Task: estimate the LAK result for Zr₂Ag (space group I4/mmm) (6 GPa).
Answer: DOS within ~0.2 eV of EF 0.575 states/eV per atom and mean carrier speed at the Fermi energy 4.532 10⁵ m/s

Q: What does SCAN give for Hf₂GeO₃ (space group P6̄m2)?
A: The DOS within ~0.2 eV of EF is 0.590 states/eV per atom.